Q: What does HSE06 give for 4H-silicon carbide [P6₃mc, #186] (ε_[0001] = -1%, uniaxial)?
A: The calculated smallest direct gap is 4.446 eV.
In experiments on unstrained SiC (3C, F-43m), the smallest direct gap is 6.0 eV (298 K).